r2SCAN + spin-orbit coupling gives Ba₂ZnSbN in P2₁/m, No. 11 (remark: The undoped crystal's own electrons and holes change the coefficient by 10 μV/K or more up to 10¹⁸ per cm³ at 600 K and up to 10¹⁹ at 900 K, and the second set's often at heavier doping and lower temperature too. Those values hang on the gap, and on giving electrons and holes the same relaxation time. r2SCAN usually makes a gap too narrow. HSE06 gives these bands a gap of 0.96 eV) an undoped Seebeck coefficient along the third-best conducting direction at room temperature of -141 uV/K.
r2SCAN + spin-orbit coupling predicts that Fe₃GaN in R3̄m, No. 166 has a m_orb(Ga) for M ∥ c of -0.004 μB and a mL(Ga) with spins along the a direction of 0.001 μB.
DFT (r2SCAN) predicts that ThIr₂Zn₂ in P4/mmm, No. 123 has an EFG tensor eigenvalue Vzz for Ir of -27.6 ×10²¹ V/m² and a ηQ(Ir) of 0.00.
DFT (r2SCAN) gives Ca₆AuIn₅ in Cmmm, No. 65 an EFG tensor eigenvalue Vzz for Au of -5.56 ×10²¹ V/m², a ηQ(Au) of 0.46, an Au quadrupolar coupling magnitude of 73.5 MHz and a highest nuclear quadrupole resonance frequency of gold of 38.0 MHz.
DFT (r2SCAN) predicts that La2AuSn in P21/m has an EFG tensor eigenvalue Vzz for Au of 28.1 ×10²¹ V/m², a ηQ(Au) of 0.50, an Au quadrupolar coupling magnitude of 371 MHz and a highest nuclear quadrupole resonance frequency of gold of 193 MHz.
r2SCAN with HSE06 band edges gives a niobium-on-hafnium substitution (Nb_Hf) in CaBi₂HfO₆ in R3, No. 146 (in the growth that favours it most) a ΔHf (EF = E_VBM + Eg/2) of -0.17 eV.
r2SCAN+rVV10 with HSE06 band edges predicts that interstitial zinc (Znᵢ) in HgZn₃Se₄ in Pmn2₁, No. 31 (in the growth that favours it most) (remark: further charges may be stable) has a formation energy (charge +2, Fermi level at VBM) of 0.52 eV, a formation energy (charge +1, Fermi level at VBM) of 1.43 eV and a formation energy (charge 0, Fermi level at VBM) of 2.37 eV.
r2SCAN with HSE06 band edges predicts that Sn on Mg's site in ilmenite-type MgSnO3 in R-3 (in the growth that favours it most) (remark: further charges may be stable) has a ΔHf (EF = E_VBM + Eg/2) of -1.38 eV.
r2SCAN with HSE06 band edges gives a praseodymium-on-potassium substitution (Pr_K) in KBOF₂ in P2₁/c, No. 14 (site 4e at 0.35 0.72 0.85, in the growth that favours it most) (remark: further charges may be stable) a ΔHf (EF = E_VBM + Eg/2) of 1.78 eV.
DFT (r2SCAN) gives Li₂YAtO₆ in R3̄, No. 148 a hull distance of 62 meV atom⁻¹.
DFT (r2SCAN) gives MoO₃ in P6₃, No. 173 a lattice vibrational entropy at 50 K of 4.0 J/(mol K).
r2SCAN + spin-orbit coupling gives MnCu₅Au₂ in I4/mmm, No. 139 a m_orb(Mn) for M ∥ c of 0.015 μB and a mL(Mn) with spins along the a direction of 0.003 μB.
DFT (r2SCAN) predicts that Mg8Au2In in C2/m has an EFG tensor eigenvalue Vzz for Au of 10.6 ×10²¹ V/m², a ηQ(Au) of 0.52, an Au quadrupolar coupling magnitude of 140 MHz and a highest nuclear quadrupole resonance frequency of gold of 73.1 MHz.
r2SCAN+D3 predicts that a-SbSeS (atomic ratio Sb:Se:S = 22:24.2:53.8) (remark: a learned potential made the glass; the network and its density may be an artifact of the potential) has a form. energy of -0.054 eV per atom.
DFT (r2SCAN) gives a neutral missing gallium atom (v_Ga) in Fe₁₃Ga₃ in Amm2, No. 38 (site 2b at 0.5 0 0.53, Ga-rich) (remark: ends as Fe on Ga's site beside a vacancy of Fe) a change in net magnetisation of 0.4 μB.
DFT (r2SCAN) gives PtCu₂Au in P4/mmm, No. 123 an EFG tensor eigenvalue Vzz for Pt of 6.66 ×10²¹ V/m² and a ηQ(Pt) of 0.00.
DFT (r2SCAN) predicts that 197Au Mössbauer spectroscopy of La₂PtAuGe₄ in Amm2, No. 38 has an Au Mössbauer ΔEQ of -0.76 mm/s, an EFG tensor eigenvalue Vzz for Au of -6.98 ×10²¹ V/m² and a ηQ(Au) of 0.38.
DFT (r2SCAN) predicts that 193Ir Mössbauer spectroscopy of ScIrAl₂ in Cmcm, No. 63 has an Ir Mössbauer ΔEQ of -1.19 mm/s, an EFG tensor eigenvalue Vzz for Ir of -7.75 ×10²¹ V/m² and a ηQ(Ir) of 0.03.
DFT (r2SCAN) predicts that Ce2N2Se in P-3m1 has a m*_pol (electron) of 6.1 m₀.
DFT (r2SCAN) gives Cs₂AuF₆ in C2/m, No. 12 an Au quadrupolar coupling magnitude of 348 MHz and a highest nuclear quadrupole resonance frequency of gold of 174 MHz.
DFT (r2SCAN) gives La₂HgO₂S₂ in P4₂/nmc, No. 137 a Hg quadrupolar coupling magnitude of 52.3 MHz and a highest nuclear quadrupole resonance frequency of mercury of 26.2 MHz.
DFT (r2SCAN) predicts that Ni₂Cu₂AuZn₂ in C2/m, No. 12 has an EFG tensor eigenvalue Vzz for Au of -9.59 ×10²¹ V/m², a ηQ(Au) of 0.02, an Au quadrupolar coupling magnitude of 127 MHz and a highest nuclear quadrupole resonance frequency of gold of 63.4 MHz.
r2SCAN+rVV10 predicts that CuCdAlTe₃ in Cm, No. 8 has an Al a-axis RMS displacement at 298 K of 0.112 Å, a b-axis RMS displacement of Al at 298 K of 0.114 Å, an rms displacement of Al along c at 298 K of 0.113 Å, a Te a-axis RMS displacement at 298 K of 0.111 Å, a b-axis RMS displacement of Te at 298 K of 0.113 Å and an rms displacement of Te along c at 298 K of 0.110 Å.
HSE06 + spin-orbit coupling predicts that hole transport in TlBa₂SbO₆ in Fm3̄m, No. 225 has a maximum S²σ/τ at room temperature of 40 ×10¹⁰ W/(m K² s).
r2SCAN+rVV10 with HSE06 band edges gives Pd₂Si(101̄0) deposited on triclinic HfZrO₄(101) [baddeleyite (-101)] (remark: this method failed a lab check: a barrier's change between two metals on one substrate) a φBn of 1.72 eV and a φBp of 3.65 eV.
r2SCAN with HSE06 band edges gives a silicon-on-aluminum substitution (Si_Al) in rhombohedral AlF₃ (in the growth that favours it most) a ΔHf (EF = E_VBM + Eg/2) of -0.31 eV.
r2SCAN with HSE06's shift gives a-AsTeSe (atomic ratio As:Te:Se = 18:55:27) a theoretical Tauc gap of 0.817 eV.
r2SCAN with HSE06 band edges predicts that a sulfur antisite on the fluorine site (S_F) in KHfS₂F in P2₁/m, No. 11 (in the growth that favours it most) (remark: further charges may be stable) has a ΔHf (EF = E_VBM + Eg/2) of 0.89 eV.
DFT (r2SCAN) predicts that HgPdP₂O₇ in C2/c, No. 15 (at 300 K) has a grain-interior phonon thermal conductivity parallel to a at 100 nm grain size of 1.6 W/mK, an intragrain lattice thermal conductivity along b for a grain size of 100 nm of 1.2 W/mK and a lattice thermal conductivity along the c axis within a single 100 nm grain of 1.8 W/mK.
r2SCAN + spin-orbit coupling gives Ni14GaSn in P4/mmm a magnetocrystalline anisotropy K of 0.22 MJ/m³, a MCA energy of 0.020 meV per magnetic atom, an anisotropy field of 1.0 T, a dimensionless magnetic hardness (κ) of 0.98 and a theoretical limit of the magnetic energy product (BH)_max of 57 kJ/m³.
r2SCAN with HSE06 band edges predicts that a tungsten-on-tantalum substitution (W_Ta) in LiTaO₃ in Pnma, No. 62 (in the growth that favours it most) has a ΔHf (EF = E_VBM + Eg/2) of -0.42 eV.
HSE06 + spin-orbit coupling predicts that hole transport in K₅Te₃ in I4/m, No. 87 (remark: The holes are so heavy that they may hop rather than move in bands, which the calculation assumes) has a maximum S²σ/τ at 900 K of 7.0 ×10¹⁰ W/(m K² s).